Calculated properties

Mo(321) surface reaction step N(CH3)2(s) + N2H4(s) → HN(CH3)2(s) + NH2NH(s), with (s) denoting an adsorbed surface species
functional: harmonic transition-state theory on optB88-vdW//rev-vdW-DF2
remark: the same calculation in rev-vdW-DF2 missed its lab check on barriers; a much lower path may exist
200 °C forward rate constant per site at unit coverages, log10(k/s⁻¹): 1.8
300 °C forward rate constant per site at unit coverages, log10(k/s⁻¹): 3.6
400 °C forward rate constant per site at unit coverages, log10(k/s⁻¹): 4.9
log10 of the site-normalized backward rate constant in s⁻¹ at unit coverages, 300 °C: 4.5

CCHCHCC* dissociation into CHCHC* and C2* on Ru(10-15)
functional: harmonic transition-state theory on optB88-vdW//rev-vdW-DF2
remark: the same calculation in rev-vdW-DF2 missed its lab check on barriers
base-10 logarithm of the forward reaction rate constant in s⁻¹ at 200 °C: 3.6
base-10 logarithm of the forward reaction rate constant in s⁻¹ at 300 °C: 5.3
base-10 logarithm of the forward reaction rate constant in s⁻¹ at 400 °C: 6.5
log10 of the site-normalized backward rate constant in s⁻¹ at unit coverages, 300 °C: 2.6